Compound & Space group & System & Functional & Result \\
\hline
β-GaAgO$_2$ & - & (010) facet, 7.1 Å slab & hybrid DFT (HSE06) & EA 4.70 eV \\
B2 IrAl & Pm-3m & Co substituting for Al, 1 in 16 & DFT (r2SCAN) & electronic density of states near the Fermi level (within about 0.4 eV) 0.200 states/eV per atom; spin polarization near E$_F$ -0.71 %; cell spin magnetic moment 2.957 μB; max. atomic spin moment m$_s$ 2.126 μB \\
AgAt & F$\bar{4}$3m & (110) facet, 7.0 Å slab & HISS & theoretical direct gap E$_g$,dir 2.656 eV \\
Ir5Pt & Cmmm & (100) surface, 7.7 Å film & DFT (r2SCAN) & γ$_{surf}$ 2.99 J/m² \\
Sc3AsSe2 & C2/m & (010) surface, 17.2 Å film & DFT (PBEsol) & electronic density of states near the Fermi level (within about 0.2 eV) 0.534 states/eV per atom \\
Ti2Ta2GeSi & P4mm & - & OFR2 & electronic density of states near the Fermi level (within about 0.4 eV) 0.610 states/eV per atom \\
VMnInF$_6$ & P312 & (11$\bar{2}$0) facet, 11.0 Å slab & PBEsol+U & EA 3.73 eV \\
GaCoMo & F$\bar{4}$3m & (110) facet, 9.8 Å slab & r2SCAN+rVV10 & γ$_{surf}$ 3.00 J/m² \\
CaHgBr2 & R-3m & (11-20) surface, 10.4 Å film & DFT (LDA) & γ$_{surf}$ 0.25 J/m² \\
Cu$_6$Sr$_2$As$_5$ & I4/mmm & (101) facet, 12.4 Å slab & DFT (PBEsol) & theoretical bandgap energy 0.00 eV \\
Mo$_2$P$_3$ & P$\bar{6}$m2 & substitutional Se on the P site ($\mathrm{Se_{P}}$) (6-fold site), sublattice concentration 1/21 & r2SCAN+D3(BJ) & substitution energy E$_{sub}$ 1.70 eV \\
AuSnInSe3 & Cmcm & - & GAM & theoretical direct gap E$_g$,dir 0.731 eV \\